Q: What does DFT-PBEsol give for the (013) Ta3VP4 surface (Pmm2)?
A: The surface energy is 2.59 J/m2.

Q: What does DFT-r2SCAN give for the (010) surface of PtSnTe (Pca21)?
A: The surface energy is 0.51 J/m2.

Task: estimate the r²SCAN+rVV10 result for the (102) chalcopyrite AgGaSe2 surface (I-42d).
Answer: surface energy 0.51 J/m2

Q: What does DFT-r2SCAN give for the (3-1-21) Fe4AlSi3 surface (R3)?
A: The surface energy is 2.05 J/m2.